First-principles data

When Ti$_{3}$Mo$_{2}$Si$_{3}$C [P6$_{3}$/mcm] (face: (0 0 1)) is calculated with DFT-r2SCAN, the area fraction of {0001} facets in the Wulff shape is 4 %.